With r2SCAN with HSE06 band edges, we obtain for a Mg dopant on a Na site in NaW₂O₅(AsO₄) (P2₁2₁2₁) (under the most favorable growth conditions for the defect) (remark: further charges may be stable) a defect formation energy E^f for a mid-gap Fermi level of 0.34 eV. With DFT-HSE06, we obtain for Ta interstitial migration in ordered Si₀.₅Ge₀.₅ (ordered zinc-blende, q = +1, unpaired electrons: 2) a 3D migration barrier of 2.04 eV. Calculations on an Y dopant on a La site in hexagonal La₂O₃ (P-3m1) with DFT-HSE06 (remark: shallow levels aren't counted) yield a max. stable charge state of 1 e. Calculations on interstitial Mg in α-Si3N4 (P31c) with DFT-HSE06 (remark: further charges may be stable) yield a zero-phonon transition energy for hole capture by the q = +1 defect of 4.52 eV, an E_rel (h⁺ capture at q = +1) of 1.00 eV, an average phonon energy for hole capture in charge state +1 of 66 meV, a lower-bound estimate of the Huang–Rhys parameter S for hole trapping in charge state +1 of 15.1, a classical barrier height Eb for nonradiative h⁺ capture at q = +1 of 3.10 eV and a peak photon energy emitted if hole capture by the +1 charge state is radiative of 3.52 eV. Calculations on interstitial H in Ca5Si2O8(CO3) (P21/c) with DD-RSH-CAM yield a (+1/−1) CTL above the VBM of 5.72 eV and a (+1/−1) CTL below the CBM of 2.83 eV. Calculations on a F dopant on a S site in B₂CS (I-42d) with r2SCAN with HSE06 band edges yield a (+1/0) CTL above the VBM of 1.76 eV and a (+1/0) CTL below the CBM of 0.46 eV. With DFT-r2SCAN, we obtain for the (110) facet of rock salt MgS (Fm-3m) (half a plane of MgS termination above MgS) a mean tensile surface stress (τ11 + τ22)/2 of 0.7 N/m. With DFT-r2SCAN, we obtain for the (100) facet of magnesium tin oxide Mg₃Sn₂O₇ (Cmc2₁) (O termination above Mg) a computed surface band gap of 2.09 eV. With DFT-r2SCAN, we obtain for the (20-1) facet of lanthanum palladium oxide La₄PdO₇ (C2/m) (O termination above La) an outward relaxation of surface O atoms relative to the slab center of -0.11 Å. Calculations on a Bi vacancy defect in bismuth indium sulfide BiIn₃S₄ (Cc) with DFT-HSE06 (remark: further charges may be stable) yield a (+1/−1) CTL above the VBM of 1.03 eV and a (+1/−1) CTL below the CBM of 0.17 eV. With r2SCAN with HSE06 band edges, we obtain for a Zr dopant on an In site in zinc indium tin phosphide ZnIn₂SnP₄ (I-42m) (under the most favorable growth conditions for the defect) (remark: further charges may be stable) a formation energy (charge +1, Fermi level at VBM) of 1.12 eV, a formation energy (charge 0, Fermi level at VBM) of 2.24 eV and a formation energy (charge -1, Fermi level at VBM) of 4.03 eV. With r2SCAN with HSE06 band edges, we obtain for an O interstitial in Ca₄LaO(BO₃)₃ (Cm) (under the most favorable growth conditions for the defect) a formation energy (charge +1, Fermi level at VBM) of 1.26 eV, a formation energy (charge 0, Fermi level at VBM) of 1.90 eV, a formation energy (charge -1, Fermi level at VBM) of 4.76 eV and a formation energy (charge -2, Fermi level at VBM) of 6.62 eV.